Computed values

With r²SCAN+rVV10, we obtain for a neutral molybdenum vacancy in ordered W0.5Mo0.5Te2 in P-6m2 (Mo-rich) a formation enthalpy of 3.85 eV.
Calculations on a neutral nitrogen vacancy in Li8Hf7N12 in C2/m (N-rich) with r2SCAN yield a formation enthalpy of 3.86 eV.
With PBEsol, we obtain for a neutral oxygen vacancy in NbSbO5 in P21/c (O-rich) a formation enthalpy of 2.37 eV.
With HSE06, we obtain for a neutral oxygen vacancy in TaO(AsO4) in P4/n (O-rich) a formation enthalpy of 2.49 eV.
Calculations on a neutral selenium vacancy in Na2Mo3Se4 in P-1 (Se-rich) with r2SCAN yield a formation enthalpy of 3.33 eV.
Calculations on a neutral Bi vacancy in La3Bi5O12 in I-43m (Bi-rich) with r2SCAN yield a formation enthalpy of 5.68 eV.
Calculations on a neutral Te vacancy in Sr9Bi2Te6 in P-4m2 (Te-rich) with r²SCAN+rVV10 yield a formation enthalpy of 4.53 eV.
With PBEsol, we obtain for a neutral Cu vacancy in Th2CuAu3 in P6/mmm (Cu-rich) a formation enthalpy of 1.03 eV.